Simulation summary

formula; space group; case; theory; result
triclinic Li₂Sn₃O₇; P-1; Sb atom occupying a Sn lattice site; r2SCAN+rVV10, against HSE06's band edges; "donor transition level below the conduction band minimum 0.66 eV; energy separation between the deepest defect level and the nearest band edge 0.66 eV"
tetragonal V₆CrHg₂; I4/mmm; -; DFT (r2SCAN); magnetic moment 0.0 Bohr magnetons per atom